First-principles data

Crystal & Symmetry & System & Theory & Share of the equilibrium shape on {017} [%] \\
\hline
Ti7V2PbSnC8 & P3m1 & face: (0 1 7) & r2SCAN meta-GGA & 29 \\